| Crystal | Space group | Case | Method | Remark | Result |
|---|---|---|---|---|---|
| rock-salt LiF(100)/monoclinic ZrSe₃(001) heterojunction | - | - | r2SCAN+rVV10 with HSE06 band edges | - | valence-band edge of LiF above that of ZrSe₃ -3.51 eV; conduction-band edge of LiF above that of ZrSe₃ 7.40 eV |
| tetragonal SnO(001)/mullite-type Bi₂Al₄O₉(010) interface | - | - | r2SCAN+rVV10 | - | work of interfacial separation 0.162 J/m^2; shortest distance across the interface 3.58 angstrom; potential step due to the interface dipole -0.0257 eV |
| body-centered tetragonal In(101)/cubic BaO(100) interface | - | - | r2SCAN+rVV10 | - | shortest distance across the interface 2.37 angstrom; potential step due to the interface dipole 2.60 eV |
| As in Cu | - | - | r2SCAN | - | rate of change of γSF with solute content -7.13 mJ/m² per at.%; SFE of the solute-free matrix 51.1 mJ/m²; volume change per solute atom 5.12 Å3 |
| Pm-3m CuAu3(100) on Fm-3m HfN(100) | - | - | r2SCAN+rVV10 | - | work of interfacial separation 2.52 J/m^2; shortest distance across the interface 2.75 angstrom; contact potential difference (CPD) 2.90 eV |
| body-centered tetragonal In(101)/rhombohedral MoS₂(0001) Schottky contact | - | - | r2SCAN+rVV10 with HSE06 band edges | this method failed a lab check: a barrier's change between two metals on one substrate | Ec − EF at the interface 0.364 eV; EF − Ev at the interface 1.05 eV |
| P41212 Ti5Si4(001) on Fm-3m SrS(100) | - | - | r2SCAN+rVV10 with HSE06 band edges | this method failed a lab check: a barrier's change between two metals on one substrate | Ec − EF at the interface 0.423 eV; EF − Ev at the interface 2.99 eV |
| ReV₂W₂ | No. 139 | - | r2SCAN | - | bulk modulus B0 289 GPa |
| cubic YSb(100)/cubic SrS(100) interface, lattice match 2 | - | - | r2SCAN+rVV10 | - | shortest distance across the interface 2.83 angstrom; potential step due to the interface dipole 0.777 eV |
| GaAl3N4 | P-43m | - | r2SCAN | - | mass per unit volume 4.03 g/cm³; E_compound − E_competing phases 20 meV atom⁻¹; crystal binding energy relative to isolated atoms 5.46 eV/atom |
| Cr₃GeTa₂ | No. 194 | face: (0 0 1) | r2SCAN | - | (001) surface energy (lowest-energy termination) 1.93 J/m^2; work function Φ of the (001) surface (lowest-energy termination) 3.98 eV |
| Ti4Ni2O | Fd-3m | partner: Mg(0001) | r2SCAN+rVV10 | - | interfacial adhesion work W_adh with Mg(0001) at the r²SCAN+rVV10 level 3.06 J/m^2 |
| hexagonal Co(0001)/tetragonal HfO₂(101) interface | - | - | r2SCAN+rVV10 | this method failed a lab check: work of separation | work of interfacial separation 1.35 J/m^2 |
| V3CoB4 | Pmm2 | - | r2SCAN | - | maximum on-site magnetic moment 1.04 μB; saturation magnetization 0.00 T; unsigned degree of spin polarisation at EF 0.00 %; FM stabilisation energy against the most favourable competing order -15 meV per magnetic atom |
| orthorhombic Ca₂SiO₄(010)/tetragonal Sr₃SiO₅(110) heterojunction | - | - | r2SCAN+rVV10 with HSE06 band edges | - | valence-band edge of Ca₂SiO₄ above that of Sr₃SiO₅ -1.17 eV; conduction-band edge of Ca₂SiO₄ above that of Sr₃SiO₅ -0.848 eV |
| hexagonal ZrB₂(101̄1)/hexagonal AlN(101̄0) interface, lattice match 3 | - | - | r2SCAN+rVV10 | this method failed a lab check: work of separation | work of interfacial separation 2.25 J/m^2 |
| I41/amd TiO2(112) on P-1 HfZrO4(001) [baddeleyite (001)] | - | - | r2SCAN+rVV10 | - | work of interfacial separation 2.33 J/m^2; shortest distance across the interface 1.92 angstrom; potential step due to the interface dipole 0.399 eV |
| antifluorite Na₂O(111)/rhombohedral Ba₃As₂O₈(0001) interface | - | - | r2SCAN+rVV10 | - | work of interfacial separation 0.701 J/m^2; shortest distance across the interface 2.23 angstrom; potential step due to the interface dipole -0.770 eV |
| monolayer MoTe2 on Bi(01-12) | - | - | r2SCAN+rVV10 | - | Wad (unrelaxed) 0.356 J/m^2; sheet-to-surface distance 3.72 angstrom; WF of the contact 4.15 eV; shift of the vacuum level caused by the 2D overlayer 0.0379 eV |
| fcc Cu(110)/cubic GaSb(110) interface | - | - | r2SCAN+rVV10 | this method failed a lab check: work of separation | work of interfacial separation 2.11 J/m^2 |
| hexagonal WC(101̄1)/trigonal MgO₂H₂(0001) Schottky contact | - | - | r2SCAN+rVV10 with HSE06 band edges | this method failed a lab check: a barrier's change between two metals on one substrate | Ec − EF at the interface 1.83 eV; EF − Ev at the interface 4.72 eV |
| cubic RuSi(110)/zinc-blende BeTe(110) interface | - | - | r2SCAN+rVV10 | - | work of interfacial separation 1.28 J/m^2; shortest distance across the interface 2.22 angstrom; potential step due to the interface dipole 0.406 eV |
| orthorhombic Mo₂C(010)/monoclinic La₂Si₂O₇(001) interface | - | - | r2SCAN+rVV10 | this method failed a lab check: work of separation | work of interfacial separation 1.58 J/m^2 |
| I41/a CaWO4(101) on I-42d ZnCN2(110) | - | - | r2SCAN+rVV10 | - | work of interfacial separation 0.904 J/m^2; shortest distance across the interface 1.98 angstrom; potential step due to the interface dipole -1.33 eV |